Computed values

When Pu$_{2}$BrCl$_{5}$ in Pm is calculated with r²SCAN+rVV10, the E above hull is 4 meV per atom, the E$_{coh}$ is 4.35 eV/atom, the theoretical density is 6.06 g/cc and the DFT+SOC formation energy is -2.387 eV/atom.